Formula & Case & Functional & Remark & Result \\
\hline
dissociation of adsorbed SiH$_{2}$Cl$_{2}$ into adsorbed SiHCl$_{2}$ and H on the Si-terminated C54-TiSi$_{2}$(111) surface precovered with 3.7 N(CH$_{3}$)$_{2}$/nm² & surface cell area 1.36 nm² & harmonic transition-state theory on r²SCAN+rVV10//rev-vdW-DF2 & the same calculation in rev-vdW-DF2 missed its lab check on clean surfaces' barriers; an adsorbed state may be short-lived; it may split as it lands; the layer rearranges into a higher form than its reference, and a lower one may exist & log10 of the forward rate constant in s⁻¹ (200 °C) 7.7; log10 of the forward rate constant in s⁻¹ (300 °C) 8.4; log10 of the forward rate constant in s⁻¹ (400 °C) 8.9 \\
TaF$_{5}$ + AlH$_{3}$ → AlH$_{3}$F + TaF$_{4}$ reaction with all species adsorbed on Al-terminated Al$_{3}$Ta(110) & - & harmonic transition-state theory on r²SCAN+rVV10//rev-vdW-DF2 & the same calculation in rev-vdW-DF2 missed its lab check on barriers & log10 of the forward rate constant in s⁻¹ (200 °C, per site at unit coverages) 8.5; log10 of the forward rate constant in s⁻¹ (300 °C, per site at unit coverages) 9.3; log10 of the forward rate constant in s⁻¹ (400 °C, per site at unit coverages) 9.9; log10 of the backward rate constant in s⁻¹ (300 °C, per site at unit coverages) 8.0 \\
surface reaction AlHF$_{2}$_ads → AlHF_ads + F_ads on single-crystal Mo(110) & - & harmonic transition-state theory on RPBE//rev-vdW-DF2 & a bond is so stretched that an adsorbate may be little more than its pieces & log10 of the forward rate constant in s⁻¹ (200 °C) 6.3; log10 of the forward rate constant in s⁻¹ (300 °C) 7.5; log10 of the forward rate constant in s⁻¹ (400 °C) 8.3 \\
the reaction CH3CNCH* → CH2CNCH* + H* on Ir(111) & - & harmonic transition-state theory on RPBE//rev-vdW-DF2 & - & log10 of the forward rate constant in s⁻¹ (200 °C) 6.0; log10 of the forward rate constant in s⁻¹ (300 °C) 7.2; log10 of the forward rate constant in s⁻¹ (400 °C) 8.0; log10 of the backward rate constant in s⁻¹ (300 °C, per site at unit coverages) 7.5 \\
cyclo[CH$_{2}$CH$_{2}$CH$_{2}$CHCH]_ads → cyclo[CH$_{2}$CH$_{2}$CHCHCH]_ads + H_ads at the Al/Co-terminated CoAl(110) surface & - & harmonic transition-state theory on RPBE//rev-vdW-DF2 & - & log10 of the forward rate constant in s⁻¹ (200 °C) 7.8; log10 of the forward rate constant in s⁻¹ (300 °C) 8.8; log10 of the forward rate constant in s⁻¹ (400 °C) 9.5; log10 of the backward rate constant in s⁻¹ (300 °C, per site at unit coverages) 6.9; log10 of the reaction probability per collision from the gas (300 °C) -7.5 \\
reaction Ru(CH2CHCH2)2(cod)* → Ru(cyclo[CCH2CH2CHCHCH2CH2CH])(CH2CHCH2)2* + H* on Ru(0001) & cod: 1,5-cyclooctadiene & harmonic transition-state theory on optB88-vdW//rev-vdW-DF2 & the same calculation in rev-vdW-DF2 missed its lab check on barriers; it probably has a faster way to split & log10 of the forward rate constant in s⁻¹ (200 °C) 5.8; log10 of the forward rate constant in s⁻¹ (300 °C) 7.1; log10 of the forward rate constant in s⁻¹ (400 °C) 8.0; log10 of the backward rate constant in s⁻¹ (300 °C, per site at unit coverages) -12.2; log10 of the reaction probability per collision from the gas (300 °C) 0.0 \\
reaction CuO(cod)* → Cu(cod)* + O* on Cu(111) & cod: 1,5-cyclooctadiene & harmonic transition-state theory on rev-vdW-DF2 & this method missed its lab check on barriers; the saddle has no imaginary mode on a rigid slab & log10 of the forward rate constant in s⁻¹ (200 °C) 11.4; log10 of the forward rate constant in s⁻¹ (300 °C) 11.6; log10 of the forward rate constant in s⁻¹ (400 °C) 11.7; log10 of the backward rate constant in s⁻¹ (300 °C, per site at unit coverages) 12.9 \\
TaBr$_{2}$* dissociation to TaBr* + Br* over ε-TaN(10-11) with N termination & - & harmonic transition-state theory on RPBE//rev-vdW-DF2 & - & log10 of the forward rate constant in s⁻¹ (200 °C) 11.5; log10 of the forward rate constant in s⁻¹ (300 °C) 11.7; log10 of the forward rate constant in s⁻¹ (400 °C) 11.8; log10 of the backward rate constant in s⁻¹ (300 °C, per site at unit coverages) 8.0 \\